DFT results

PBE+D3(BJ) run on Bi₂Te₃ in R3̄m, +0.5% equibiaxial strain in (0001) finished: ΔE vs. the undeformed cell = 0.243 meV per atom, ⟨σ∥⟩ (tension positive) = 0.276 GPa
PBE run on AsSbSeTe₂, nanosheet, in-plane strain: +1.5%, biaxial finished: ΔE vs. the undeformed cell = 3.268 meV per atom, average in-plane stress σ2D (+ tensile, − compressive) = 1.267 N/m